Simulation summary

Compound  Symmetry  System  Method  Remark  EA [eV]  experiment
CdSnS2  R3m  sheet, 1 layer  PBE+D3  doubtful  4.44  -
AlGaNP  P3m1  (11-20) surface plane, slab thickness = 8.9 Å  DFT (LDA)  -  4.87  -
ordered PbS0.5Se0.5  P4/mmm  (110) surface plane, slab thickness = 6.0 Å  DFT (r2SCAN)  -  2.70  -
Pb6S5Se  P-3m1  (10-10) surface plane, slab thickness = 3.6 Å  HSE06@PBE  -  3.46  -
ordered Mg0.5Zn0.5O  R-3m  (10-10) surface plane, slab thickness = 5.2 Å  DFT (r2SCAN)  -  2.98  -
OTl2  -  ultrathin sheet  DFT-PBEsol  -  4.10  -
ordered SnSe0.25S1.75  P3m1  ultrathin sheet, 2-layer  optB86b-vdW  doubtful  5.34  -
CaI8Pb3  P-3m1  ultrathin sheet, 1 ML  PBE+D3(BJ)  -  3.56  -
wurtzite SeZn  P63mc  (11-20) surface plane, slab thickness = 4.0 Å  WC  -  2.98  SeZn (F-43m): electron affinity 4.09 eV (approximate value)
ZnSnAsP  Cc  (010) surface, 12.2 Å film  HSE06@PBE  -  4.23  -
InO3Sc  R3c  (11-20) surface plane, slab thickness = 8.1 Å  DFT-PBEsol  -  4.50  -
InSb3Se3Te3  Pm  sheet, 1 layer  PBE+D3(BJ)  doubtful  4.76  -
InN  -  thin (10-10)-oriented layer, thickness ≈ 12 Å  DFT-PBEsol  -  4.98  -
KO2Sc  R-3m  (11-20) surface plane, slab thickness = 4.8 Å  DFT (LDA)  -  1.67  -
Si3GeSn2  Imm2  (100) surface, 8.3 Å film, hydrogen-capped  DFT-PBE  -  3.73  -
ordered Sn0.25Ge0.75  P3m1  (11-20) surface plane, H-capped slab of thickness 6.3 Å  DFT-PBE  -  3.32  -